Computed values

With r2SCAN+rVV10, we obtain for Mn_5 cluster on the clean RuAl(110) surface (lowest total energy among the structures sampled, no cluster-surface reaction) (remark: this method missed its lab check; the program warned about an electronic state; the slab's magnetism may be an artefact) a binding energy per atom relative to isolated adatoms (positive = bound) of 0.13 eV, an E<sub>bind</sub> per atom, free-atom reference (positive = stable) of 3.63 eV and an E_3 + E_2 − E<sub>N</sub> (adsorbed clusters, N the total number of atoms) of 0.01 eV.
With rev-vdW-DF2, we obtain for a 5-atom Pd cluster on α-cristobalite SiO2(101) with 2.4 OSiMe3 and 2.4 OH per nm² (lowest form found, unreacted with the surface) (remark: the same calculation in r2SCAN+rVV10 missed its lab check; may include a change of the surface itself; an atom lies within the surface; rests on an intact structure that is metastable against reacting with the surface) a binding energy per atom relative to isolated adatoms (positive = bound) of 0.65 eV and a detachment energy of one atom to an isolated adatom of 1.01 eV.